DFT results

cubic strontium tin sulfide SrSnS3 (Pm-3m, cubic) | vdW-DF2 | volume 28.7 Å³ per atom
tetragonal Ti5Rh4Al intermetallic (P4/mmm, tetragonal) | PET-OMat-S (machine-learned potential) | volume 15.3 Å³ per atom
monoclinic Pb2Zn2As3P (C2, monoclinic) | N12 | volume 25.7 Å³ per atom
Sr2MgTe3 (P-3m1), P-3m1 order with 33% unlike pairs | r²SCAN | volume 33.7 Å³ per atom